Compound  Case  Theory  Remark  Result
amorphous Al2O3 surface bearing 7.2 OH groups per nm²  reaction WCl5 → WCl4* + Cl*, lateral cell area 1.11 nm², under 10 Pa of gas  transition-state theory on r2SCAN+rVV10  this method missed its lab check on sticking probabilities; a higher saddle may lie on the way; an unconfirmed saddle; includes a surface proton's move; one patch of a glass that a learned potential made; other bonds change too; the adsorbed molecule has a nearly broken bond; the product can fall back, so it assumes a further step that takes 1 s; the product is barely a minimum; the slab has a lower form; with estimated vibrations  log10 of the net rate per site in s⁻¹, ignoring competing reactions (150 °C) -5.1; log10 of the net rate per site in s⁻¹, ignoring competing reactions (250 °C) -4.0; log10 of the net rate per site in s⁻¹, ignoring competing reactions (350 °C) -3.2; log10 of the net rate per site in s⁻¹, ignoring competing reactions (450 °C) -3.0
baddeleyite-type HfO2  (Va_{O} + H_{i}) complex, charge -1, at a 4-fold site of O, C1 symmetry, local vibrational mode: the highest of 3  r²SCAN  -  harmonic wavenumber 1485 cm-1; harmonic wavenumber (D in place of the defect's H) 1059 cm-1
α-quartz SiO2  (C_{O} + Cu_{i}) complex, charge +1, spin 1, about C1 symmetry, nucleus: C with 2 Si at 1.79 Å and 1 Cu at 1.90 Å, part of the defect and with the most spin  HSE  the ground state is unsure  isotropic ¹³C hyperfine coupling a 62.0 MHz; axial ¹³C hyperfine coupling b (A∥ = a + 2b) -25.9 MHz; net spin on the atom (in its Voronoi cell) 1.137 electrons; net s spin on the atom (in its PAW sphere) 0.037 electrons; net p spin on the atom (in its PAW sphere) 0.555 electrons
ligand-transfer intermediate in the gas-phase reaction Rh(CH2CHCH2)3 + AlCl3 → Rh(CH2CHCH2)2Cl + Al(CH2CHCH2)Cl2  singlet state, old and new bonds both present  ωB97X-D3(BJ)  -  Rh-C distance (bond that the reaction breaks) 2.35 Å; Rh-C Mayer bond order (bond that the reaction breaks) 0.72; Al-Cl distance (bond that the reaction breaks) 2.23 Å; Al-Cl Mayer bond order (bond that the reaction breaks) 0.72; Rh-Cl distance (bond that the reaction forms) 2.47 Å; Rh-Cl Mayer bond order (bond that the reaction forms) 0.48
aluminum and tantalum co-doped ZrO2, antipolar orthorhombic phase (Pbca), at 12.5% and 12.5% of cation sites, respectively  unstressed, disorder represented by a single Zr24Al4Ta4O64 quasirandom cell  r2SCAN+rVV10  not checked against measurements  shortest edge of the pseudocubic cell 4.960 Å; middle edge of the pseudocubic cell 5.034 Å; longest edge of the pseudocubic cell 5.193 Å
amorphous InGaZnO4  Zn atom (with a share of the trapped electrons; neighbours O at 2.02, 2.05 and 2.08 Å; nearest metal Ga at 2.50 Å; 1.48 Å from the defect) at an O vacancy (charge 0; the missing O was bonded to 1 Ga and 2 Zn; nearest metals Ga at 1.5 Å, Zn at 1.5 Å, Zn at 2.2 Å, Ga at 3.2 Å and Ga at 3.6 Å)  HSE06 ΔSCF on r2SCAN geometries  not checked against measurements; a learned potential made the glass  core-level Zn 2p binding-energy shift (relative to its element's mean in the defect-free film) 0.02 eV
clean β-Si3N4(0001) slab  surface N atom (bonded to H and 2 Si; donating an H bond to O; 0.3 Å below the adsorbate-free surface's top heavy atom) beside reacted acetylacetone (enol) (split into C5H7O2 (on N and Si) and H (on N)), θ = 0.67 nm⁻²  r2SCAN ΔSCF on r2SCAN+rVV10 geometries  its lab check passed, but had no case like this; the surface is metastable, as it has a lower form; other products may be lower  core-level N 1s binding energy (from the vacuum level of the adsorbate-free surface, calibrated to one measured line) 403.11 eV; core-level N 1s binding-energy shift (relative to the substrate's own line) 0.48 eV; initial-state part of the N 1s shift (relative to the substrate's own line) -0.13 eV; final-state (screening) part of the N 1s shift (relative to the substrate's own line) 0.61 eV
gas-phase reaction GaCl2(OMe) → GaCl2 + OMe  -  a collision-limit estimate on ωB97M-V//PBE0-D3(BJ)  not checked against measurements  log10 of an upper bound on the high-pressure rate constant in s⁻¹ (200 °C) -19.8; log10 of an upper bound on the high-pressure rate constant in s⁻¹ (300 °C) -13.1; log10 of an upper bound on the high-pressure rate constant in s⁻¹ (400 °C) -8.4
CH3C(O)CHC(CH2)O* → CH3CCHC(CH2)O* + O* on Mo(321)  -  RPBE//rev-vdW-DF2  not checked against measurements  reaction energy (each species adsorbed separately) -1.20 eV
the reaction Al(C2H5)3Cl* + TiCl3* → Al(C2H5)2Cl* + Ti(C2H5)Cl3* on Al-terminated γ-TiAl(110)  -  optB88-vdW//rev-vdW-DF2  the same calculation in rev-vdW-DF2 missed its lab check; the barrier may be too low, as DFT didn't follow the whole path  activation barrier from the separately adsorbed reactants 0.34 eV
2×1-reconstructed Si(001) with rebonded SB steps, otherwise H-terminated  reaction Si2H6(g) → SiH3* + SiH3* (dissociative adsorption) at the two atoms of the upper terrace's last dimer (bare Si and bare Si), 4.73 nm² surface cell  transition-state theory on HSE06-D3(BJ)//r2SCAN+rVV10 with a ωB97M-V cluster correction  r2SCAN+rVV10 missed its lab check on barriers  log10 of the rate of crossing the barrier in s⁻¹ (from the gas at 1 Torr, per free site, 400 °C) -0.4; log10 of the rate of crossing the barrier in s⁻¹ (from the gas at 1 Torr, per free site, 600 °C) 0.1; log10 of the rate of crossing the barrier in s⁻¹ (from the gas at 1 Torr, per free site, 800 °C) 0.5; log10 of the rate of crossing the barrier in s⁻¹ (from the gas at 1 Torr, per free site, 1000 °C) 0.7; log10 of the rate constant of crossing the barrier in s⁻¹ (from the adsorbed state, 400 °C) 7.6; log10 of the rate constant of crossing the barrier in s⁻¹ (from the adsorbed state, 600 °C) 8.7
gaseous bis(bis(trimethylsilyl)amido)tin (Sn(hmds)2)  N atom (bonded to 2 Si and Sn; one of 2 alike), gas phase, single molecule  PBEsol ΔSCF on r2SCAN+rVV10 geometries  -  core-level N 1s binding energy (from the vacuum level, calibrated to one measured line) 402.09 eV; core-level N 1s binding-energy shift (relative to N bonded to 3 H in gaseous NH3) -3.43 eV
the aqueous cleavage of the Ge-Si bond of GeH(SiH3)2-SiH3 (a cluster model of SiGe) by HF  3 further explicit waters, etchant at 1 mol/L, direct path with no adduct  ωB97M-V/C-PCM//B3LYP-D4  this method missed its lab check; the change with temperature is unreliable; ωB97M-V's barriers for Ge and SiGe are far above those from measured etch rates  log10 of the Eyring rate per bond in s⁻¹ (80 °C, 1 mol/L of etchant) -17.9
aqueous reaction H3PO4 + [SiF3(OB(OH)3)]⁻ → SiF3(OP(O)(OH)2) + [B(OH)4]⁻  1 M undissociated species in pure water, implicit solvent only  PBE0-D3(BJ)/SMD//B3LYP-D4  checked against only a few measurements  Gibbs energy of reaction at 25 °C 49.8 kJ/mol
gaseous GeH2I2  -  PBE0-D3(BJ)  -  dipole moment 1.32 D; HOMO energy -7.67 eV; calculated HOMO-LUMO gap 5.62 eV; zero-point energy 45.1 kJ/mol; standard entropy at 298 K 338 J/(mol K); harmonic wavenumber of the strongest infrared band 720 cm-1
bare Ru(0001)  O atom (bonded to 2 H, and to Ru of the surface) of intact adsorbed H2O, coverage 0.99 per nm²  r2SCAN+rVV10  -  bond length O-H 0.97 Å; bond length O-Ru (to the surface) 2.26 Å; height above the adsorbate-free surface's top heavy atom 2.3 Å